Calculated properties

Al3YO6 [#146] by DFT-LDA (remark: doubtful: it includes the strain energy of another functional's geometry) -> formation energy -3.45 eV per atom
AgCsH4SO5 [#8] by MACE-MPA-0 (machine-learned potential) -> formation energy -1.26 eV per atom